[RPBE on rescaled r²SCAN geometries] Mo (Im-3m), cleavage through a sheet of interstitial H in the (100) plane, 5.03 H per nm² or 1 per 2 primitive cells of the plane, neutral cell, cut between atomic planes 1.58 Å apart (remark: may be of another magnetic state): change in the relaxed work of separation per H atom (its segregation energy from the crystal to the new surface, negative if it embrittles) = -1.36 eV, relative change in the relaxed work of separation (from the pure crystal's) = -18.2 %